Simulation summary

| Crystal | System | Functional | Remark | Result |
|---|---|---|---|---|
| dissociation of cyclo[CH(SiCl3)CHCHCHCH]* into cyclopentadienyl* and SiCl3* on the Si-terminated (021) surface of ZrSi2 (axes c < a < b) | - | r²SCAN+rVV10//rev-vdW-DF2 | the same calculation in rev-vdW-DF2 missed its lab check | activation barrier from the adsorbed reactant 2.06 eV; energy of the transition state relative to the gas-phase reactant 0.38 eV |
| chlorine substituting for oxygen in amorphous indium gallium zinc oxide (In:Ga:Zn = 1:3:2) | original O-site coordination: 1 Ga + 3 Zn at 1.82, 1.99, 2.00 and 2.02 Å, respectively | DFT (r2SCAN) | a learned potential made the glass; not checked against measurements; one site in one model; one of its charges may have a lower form; includes a lasting rearrangement of the glass | transition level below conduction band (+1/-1) -0.50 eV |